Simulation summary

PBE0-D3(BJ)//ωB97X-D3(BJ) predicts that the gas-phase ion-pair formation e⁻ + AlMe2(CH2Ph) → AlMe(CH2Ph)⁺ (rearranged) + CH3⁻ + e⁻ (remark: not checked against measurements) has a thermochemical reaction threshold ΔE(0 K) of 9.23 eV.
B2GP-PLYP-D3(BJ)//ωB97X-D3(BJ) gives the gas-phase electron-impact dissociative ionization PdO2 + e⁻ → O⁺ + PdO + 2e⁻ (remark: not checked against measurements; a ground state's spin is unsure) a thermochemical reaction threshold ΔE(0 K) of 15.98 eV.
PBE0-D3(BJ)//ωB97X-D3(BJ) predicts that the gas-phase ion-pair formation e⁻ + CH2(SiCl3)2 → SiCl3CHSiCl3⁺ (rearranged) + H⁻ + e⁻ (parent molecule: bis(trichlorosilyl)methane) (remark: not checked against measurements) has a thermochemical reaction threshold ΔE(0 K) of 12.27 eV.
ωB97M-V//ωB97X-D3(BJ) gives the gas-phase EI fragmentation FCO + e⁻ → [CF]⁺ + O + 2e⁻ (remark: not checked against measurements) a thermochemical reaction threshold ΔE(0 K) of 15.96 eV.
PBE0-D3(BJ)//ωB97X-D3(BJ) gives the gas-phase dissociative ionization e⁻ + Hmmp → CH3OCH2C(CH3)2⁺ + OH + 2 e⁻ (parent molecule: 1-methoxy-2-methyl-2-propanol) a thermochemical reaction threshold ΔE(0 K) of 10.54 eV.
PBE0-D3(BJ)//ωB97X-D3(BJ) gives the gas-phase dissociative electron attachment e⁻ + Hf(NMe2)2(OMe) → Hf(NMe2)(OMe)⁻ + NMe2 (remark: not checked against measurements) a thermochemical reaction threshold ΔE(0 K) of 3.57 eV.
B2GP-PLYP-D3(BJ)//ωB97X-D3(BJ) gives the gas-phase dissociative electron attachment e⁻ + Ru(allyl)Cl(CO) → Ru(allyl)(CO) + Cl⁻ (remark: not checked against measurements) a thermochemical reaction threshold ΔE(0 K) of 0.61 eV.
CCSD(T)//ωB97X-D3(BJ) predicts that the gas-phase ion-pair formation e⁻ + SnMe2Et → SnMeEt⁺ + CH3⁻ + e⁻ (remark: not checked against measurements) has a thermochemical reaction threshold ΔE(0 K) of 9.20 eV.
ωB97M-V//ωB97X-D3(BJ) gives the dissociative attachment process e + TaHF4 → H⁻ + TaF4 in the gas phase (remark: not checked against measurements) a thermochemical reaction threshold ΔE(0 K) of 2.14 eV.
r²SCAN-D4//ωB97X-D3(BJ) predicts that CHF2CFCHF2⁻ formation by electron attachment to gas-phase CHF2CF2CHF2 with loss of a neutral fluorine atom (parent molecule: 1,1,2,2,3,3-hexafluoropropane) (remark: not checked against measurements) has a thermochemical reaction threshold ΔE(0 K) of 2.96 eV.
ωB97M-V//ωB97X-D3(BJ) predicts that the gas-phase dissociative electron attachment e⁻ + ZnMe(SMe) → Zn(SMe)⁻ + CH3 (remark: not checked against measurements) has a thermochemical reaction threshold ΔE(0 K) of 1.45 eV.
PBE0-D3(BJ)//ωB97X-D3(BJ) gives the dissociative attachment process e + SiF2 → F⁻ + SiF in the gas phase (remark: not checked against measurements) a thermochemical reaction threshold ΔE(0 K) of 3.17 eV.
B2GP-PLYP-D3(BJ)//ωB97X-D3(BJ) predicts that the gas-phase dissociative electron attachment e⁻ + SiMe(OMe)3 → Si(OMe)3 + CH3⁻ (remark: not checked against measurements) has a thermochemical reaction threshold ΔE(0 K) of 4.10 eV.
PBE0-D3(BJ)//ωB97X-D3(BJ) gives the gas-phase ion-pair formation e⁻ + HfCp(NH2)2 → Hf(NH2)2⁺ + Cp⁻ + e⁻ (remark: not checked against measurements) a thermochemical reaction threshold ΔE(0 K) of 8.73 eV.
B2GP-PLYP-D3(BJ)//ωB97X-D3(BJ) gives the gas-phase dissociative ionization e⁻ + ZnEt(NiPr2) → Zn(NiPr2)⁺ + C2H5 + 2 e⁻ (remark: not checked against measurements; a ground state's spin is unsure) a thermochemical reaction threshold ΔE(0 K) of 9.91 eV.
r²SCAN-D4//ωB97X-D3(BJ) gives the dissociative attachment process e + CClI3 → Cl⁻ + CI3 in the gas phase (remark: not checked against measurements) a thermochemical reaction threshold ΔE(0 K) of -0.97 eV.
CCSD(T)//ωB97X-D3(BJ) predicts that the electron-induced ion-pair dissociation of gaseous Rh(C2H4)(CO) into C2H4⁺ and Rh(CO)⁻ (remark: not checked against measurements) has a thermochemical reaction threshold ΔE(0 K) of 10.36 eV.
ωB97M-V//ωB97X-D3(BJ) gives the gas-phase EI fragmentation SiH2Cl2 + e⁻ → [SiHCl2]⁺ + H + 2e⁻ (remark: not checked against measurements) a thermochemical reaction threshold ΔE(0 K) of 11.59 eV.
PBE0-D3(BJ)//ωB97X-D3(BJ) gives the gas-phase dissociative electron attachment e⁻ + HfCl2(NH2) → HfCl2 + NH2⁻ (remark: not checked against measurements) a thermochemical reaction threshold ΔE(0 K) of 4.03 eV.
B2GP-PLYP-D3(BJ)//ωB97X-D3(BJ) gives the gas-phase electron-impact dissociative ionization e + MoCl4(OH) → MoCl4⁺ + OH + 2e (remark: not checked against measurements) a thermochemical reaction threshold ΔE(0 K) of 11.22 eV.
r²SCAN-D4//ωB97X-D3(BJ) predicts that the gas-phase dissociative ionization e⁻ + PCl2(NEt2) → PCl2 + NEt2⁺ (rearranged) + 2 e⁻ (remark: not checked against measurements) has a thermochemical reaction threshold ΔE(0 K) of 8.02 eV.
B2GP-PLYP-D3(BJ)//ωB97X-D3(BJ) gives the gas-phase dissociative ionization e⁻ + tBu-amd → CH3CNC(CH3)3 + NtBu⁺ (rearranged) + 2 e⁻ (parent molecule: the neutral radical of the N,N'-di-tert-butylacetamidinato ligand) (remark: not checked against measurements) a thermochemical reaction threshold ΔE(0 K) of 8.97 eV.
ωB97M-V//ωB97X-D3(BJ) gives the gas-phase ion-pair formation e⁻ + SiCl2(OiPr) → SiCl(OiPr)⁺ + Cl⁻ + e⁻ (remark: not checked against measurements) a thermochemical reaction threshold ΔE(0 K) of 7.90 eV.
ωB97M-V//ωB97X-D3(BJ) gives the electron-induced cleavage of a free SiCl2(NH2)2 molecule into neutral SiCl2(NH2), the NH2⁺ fragment ion and 2 outgoing electrons (remark: not checked against measurements) a thermochemical reaction threshold ΔE(0 K) of 15.93 eV.
PBE0-D3(BJ)//ωB97X-D3(BJ) predicts that the gas-phase EI fragmentation MoO2H + e⁻ → [MoO2]⁺ + H + 2e⁻ (remark: not checked against measurements) has a thermochemical reaction threshold ΔE(0 K) of 11.60 eV.
r²SCAN-D4//ωB97X-D3(BJ) predicts that the gas-phase EI fragmentation TaCl5(OH2) + e⁻ → [TaCl4(OH2)]⁺ + Cl + 2e⁻ (remark: not checked against measurements) has a thermochemical reaction threshold ΔE(0 K) of 10.49 eV.
CCSD(T)//ωB97X-D3(BJ) predicts that dissociative ionization of gaseous VBr by electron impact to form V⁺ + Br + 2 e⁻ (remark: not checked against measurements; includes a large, rough spin-orbit shift) has a thermochemical reaction threshold ΔE(0 K) of 10.41 eV.
B2GP-PLYP-D3(BJ)//ωB97X-D3(BJ) gives the gas-phase dissociative ionization e⁻ + TiCpCl2 → TiCl2 + Cp⁺ + 2 e⁻ (remark: not checked against measurements) a thermochemical reaction threshold ΔE(0 K) of 12.33 eV.
r²SCAN-D4//ωB97X-D3(BJ) gives the gas-phase electron-impact dissociative ionization MnO(OH) + e⁻ → O⁺ + Mn(OH) + 2e⁻ (remark: not checked against measurements) a thermochemical reaction threshold ΔE(0 K) of 18.14 eV.
B2GP-PLYP-D3(BJ)//ωB97X-D3(BJ) gives the electron-induced heterolytic cleavage VO(NH2)3 → V(NH2)3⁺ + O⁻ in the gas phase (remark: not checked against measurements) a thermochemical reaction threshold ΔE(0 K) of 12.37 eV.
ωB97M-V//ωB97X-D3(BJ) predicts that the gas-phase dissociative ionization e⁻ + MoO2Cl(OiPr) → MoO2Cl + OiPr⁺ (rearranged) + 2 e⁻ (remark: not checked against measurements) has a thermochemical reaction threshold ΔE(0 K) of 9.76 eV.
CCSD(T)//ωB97X-D3(BJ) gives the gas-phase dissociative electron attachment e⁻ + GeMe2(SiH3) → GeMe(SiH3)⁻ + CH3 (remark: not checked against measurements) a thermochemical reaction threshold ΔE(0 K) of 0.94 eV.